When an O atom (of a hydroxyl; neighbours Ga at 1.90 Å (which has 4 O), In at 2.27 Å (6 O), In at 2.60 Å (6 O); H at 0.973 Å; 0.97 Å from the defect) at interstitial H (charge -1; as a hydroxyl; nearest metals Ga at 2.5 Å, In at 2.7 Å, In at 3.0 Å, Ga at 3.1 Å and Zn at 3.1 Å) in amorphous indium gallium zinc oxide with an atomic ratio of In:Ga:Zn = 1:2:1 is calculated with LAK on r2SCAN geometries (remark: such values missed their lab check; a learned potential made the glass; it may ionize in a larger cell; metals trap two of the electrons, and in HSE06 such forms are almost never as stable as charge +1), the nuclear quadrupole coupling constant C_Q of ¹⁷O is -6.56 MHz and the asymmetry parameter η of the electric field gradient tensor is 0.66. We ran r2SCAN on an O atom (bonded to 3 Ga at 1.88 to 1.95 Å) in Ga-Zn-O in the amorphous phase (Ga:Zn at. ratio 5:1) (pristine structure from quench run 3) (remark: such values missed their lab check; a learned potential made the glass) and found that its nuclear quadrupole coupling constant C_Q of ¹⁷O is 4.54 MHz and its asymmetry parameter η of the electric field gradient tensor is 0.24. We ran r2SCAN on an O atom (bonded to 1 Ga and 2 Zn at 1.80 to 1.94 Å) (the higher in coupling of 2 such) in Ga-Zn-O in the amorphous phase (Ga:Zn at. ratio 1:1) (pristine structure from quench run 7) (remark: such values missed their lab check; a learned potential made the glass) and found that its nuclear quadrupole coupling constant C_Q of ¹⁷O is 4.48 MHz and its asymmetry parameter η of the electric field gradient tensor is 0.36. We ran HSE06 on r2SCAN geometries on an O atom (bonded to 1 In, 2 Ga and 1 Zn; 2.97 Å from the defect) at an O vacancy holding two H (charge 0; as two H on metals; the missing O was bonded to 1 In, 1 Ga and 1 Zn; nearest metals Ga at 1.7 Å, Zn at 2.1 Å, In at 2.2 Å, Zn at 3.4 Å and Ga at 3.5 Å) in amorphous indium gallium zinc oxide with an atomic ratio of In:Ga:Zn = 2:1:2 (remark: such values missed their lab check; a learned potential made the glass) and found that its nuclear quadrupole coupling constant C_Q of ¹⁷O is -2.50 MHz. When an O atom (bonded to 4 Zn; 2.53 Å from the defect) at an O vacancy holding two H (charge 0; as two H on metals; the missing O was bonded to 4 Zn; nearest metals Zn at 1.6 Å, Zn at 2.1 Å, Zn at 2.1 Å, Zn at 2.7 Å and Zn at 3.5 Å) in Ga-Zn-O in the amorphous phase (Ga:Zn at. ratio 1:5) is calculated with LAK on r2SCAN geometries (remark: such values missed their lab check; a learned potential made the glass; includes a lasting rearrangement of the glass), the nuclear quadrupole coupling constant C_Q of ¹⁷O is -2.09 MHz. When an O atom (bonded to 3 Ga; 2.76 Å from the defect) (the higher in coupling of 2 such) at an O vacancy holding one H (charge +1; as H on metal; the missing O was bonded to 3 Ga; nearest metals Ga at 1.9 Å, Ga at 2.2 Å, Ga at 2.6 Å, Ga at 2.7 Å and Ga at 2.9 Å) in glassy Ga₂O₃ is calculated with HSE06 on r2SCAN geometries (remark: such values missed their lab check; a learned potential made the glass), the nuclear quadrupole coupling constant C_Q of ¹⁷O is 5.48 MHz. We ran LAK on r2SCAN geometries on an O atom (bonded to 1 In and 2 Zn; 3.02 Å from the defect) at interstitial H (charge +1; as a hydroxyl; nearest metals Ga at 2.3 Å, Ga at 2.6 Å, In at 2.7 Å, Zn at 3.2 Å and In at 3.2 Å) in amorphous indium gallium zinc oxide with an atomic ratio of In:Ga:Zn = 4:1:1 (remark: such values missed their lab check; a learned potential made the glass) and found that its nuclear quadrupole coupling constant C_Q of ¹⁷O is 4.69 MHz. We ran LAK on r2SCAN geometries on an O atom (bonded to 1 Ga and 3 Zn; to 1 Ga and 2 Zn without the defect; 3.11 Å from the defect) at an O vacancy holding one H (charge +1; as H on metal; the missing O was bonded to 1 In and 2 Zn; nearest metals Zn at 1.7 Å, Zn at 1.7 Å, Zn at 2.8 Å, In at 3.0 Å and In at 3.3 Å) in amorphous indium gallium zinc oxide with an atomic ratio of In:Ga:Zn = 1:1:4 (remark: such values missed their lab check; a learned potential made the glass; includes a lasting rearrangement of the glass; the sign means little, as η is near 1) and found that its nuclear quadrupole coupling constant C_Q of ¹⁷O is 2.11 MHz.